bare Cu(111), full inhibitor layer of N,N-dimethylaniline (bound by PhNMe2 → C8H10N* + ½ H2), 1.48 nm² cell, 2.0 molecules per nm²
functional: r2SCAN+rVV10
remark: the full layer is unfavourable at 200 °C and 100 Pa; this layer may not form
work function: 3.67 eV

an adlayer of NO on Co/Si-terminated CoSi(100), 1.17 nm² cell
functional: rev-vdW-DF2
remark: the surface itself rearranges
work function (10.2 per nm²): 5.46 eV
mean Bader charge per adsorbate (10.2 per nm²): -0.58 e

an adlayer of SiF on Si-terminated TaSi2(10-12), 1.53 nm² cell
functional: rev-vdW-DF2
remark: the surface itself rearranges; at best metastable in rev-vdW-DF2
work function (12.4 per nm²): 6.42 eV
mean Bader charge per adsorbate (12.4 per nm²): -0.09 e

Mo(111) bearing a Cp adlayer, surface cell area 1.55 nm²
functional: rev-vdW-DF2
remark: at best metastable in rev-vdW-DF2; a forced packing, past saturation
work function (5.8 per nm²): 4.43 eV
mean Bader charge per adsorbate (5.8 per nm²): -0.49 e